Simulation summary

At the the learned potential PET-OMATPES, at its own relaxed structure and not DFT's level, VSiP [No. 62] shows a volume after relaxation with a machine-learning potential only of 13.07 Å³/atom, a formation energy (MLIP relaxation, no DFT) of -0.501 eV/atom and an energy above hull after MLIP-only relaxation of 86 meV/atom.
According to a learned potential, which relaxed it where DFT didn't, Be2Na4B2O7 [No. 5] has a volume after relaxation with a machine-learning potential only of 9.85 Å³/atom, a formation energy (MLIP relaxation, no DFT) of -2.530 eV/atom and an energy above hull after MLIP-only relaxation of 39 meV/atom.
At the the learned potential PET-OMATPES, at its own relaxed structure and not DFT's level, the barium lanthanum nickel oxide Ba4La2Ni3O10 [No. 69] shows a volume after relaxation with a machine-learning potential only of 15.70 Å³/atom, a formation energy (MLIP relaxation, no DFT) of -2.484 eV/atom and an energy above hull after MLIP-only relaxation of 119 meV/atom.
According to the learned potential PET-OMATPES, at its own relaxed structure and not DFT's, the barium vanadium nickel arsenide BaVNiAs2 [No. 129] has a volume after relaxation with a machine-learning potential only of 21.35 Å³/atom, a formation energy (MLIP relaxation, no DFT) of -0.819 eV/atom and an energy above hull after MLIP-only relaxation of 9 meV/atom.